First-principles data

interstitial Ir in amorphous W2N, relaxed from the largest voids, mean over sites / r2SCAN (remark: this method missed its lab check; a learned potential made the glass; the glass settled further at some sites; single hops understate the barrier to diffusion) / lowest single-hop migration barrier 1.81 eV / solution energy at the transition state of the lowest-barrier hop (bulk Ir reference) 2.02 eV
interstitial Ir in amorphous Ru50Ti50, relaxed from the largest voids, mean over sites / PBEsol on r2SCAN geometries (remark: the same calculation in r2SCAN missed its lab check; a learned potential made the glass; single hops understate the barrier to diffusion) / lowest single-hop migration barrier 1.36 eV
an extra Sb atom in amorphous Zr61Ni39, relaxed from the largest voids, mean over sites / r2SCAN (remark: this method missed its lab check; a learned potential made the glass; single hops understate the barrier to diffusion) / lowest single-hop migration barrier 1.26 eV
an extra Ir atom in amorphous TiB2, relaxed from the largest voids, mean over sites / PBEsol on r2SCAN geometries (remark: the same calculation in r2SCAN missed its lab check; a learned potential made the glass; the glass settled further at some sites; some hops end in hardly any well; single hops understate the barrier to diffusion) / lowest single-hop migration barrier 2.15 eV / solution energy at the transition state of the lowest-barrier hop (bulk Ir reference) 0.96 eV